First-principles data

- V_O–2H complex near the o-Hf0.5Zr0.5O2(100)/a-Al2O3 interface, at a depth of 0.0 Å in amorphous Al2O3 from interface 1: DFT-HSE06 (remark: one site in one model; a lower structure may be missing; the passivant doesn't stay bonded at the defect; a nearby site is lower; a lower state of another sort isn't counted; its depth differs with its charge; not checked against measurements) binding energy (positive if bound) relative to 2 separate atoms of interstitial H 6.5 Å into the orthorhombic Hf0.5Zr0.5O2 (Fermi level at the VBM of orthorhombic Hf0.5Zr0.5O2) 0.47 eV